With B2GP-PLYP-D3(BJ)//ωB97X-D3(BJ), we obtain for the gas-phase dissociative electron attachment e⁻ + CH3CF2 → CF2 + CH3⁻ (parent molecule: 1,1-difluoroethyl radical) (remark: not checked against measurements) a thermodynamic energy threshold E_thr at 0 K of 2.65 eV.
Calculations on the gas-phase dissociative ionization e⁻ + RhCp(CO)(py) → Rh(CO)(py) + Cp⁺ + 2 e⁻ (py: pyridine) with r2SCAN-D4//ωB97X-D3(BJ) (remark: not checked against measurements) yield a thermodynamic energy threshold E_thr at 0 K of 11.27 eV.
Calculations on dissociative electron attachment to gas-phase CH3CF2CH3 yielding H⁻ and CH3CF2CH2 (parent molecule: 2,2-difluoropropane) with CCSD(T)//ωB97X-D3(BJ) (remark: not checked against measurements) yield a thermodynamic energy threshold E_thr at 0 K of 3.73 eV.
With CCSD(T)//ωB97X-D3(BJ), we obtain for the gas-phase dissociative ionization e⁻ + GeHI → GeI + H⁺ + 2 e⁻ (remark: not checked against measurements) a thermodynamic energy threshold E_thr at 0 K of 16.35 eV.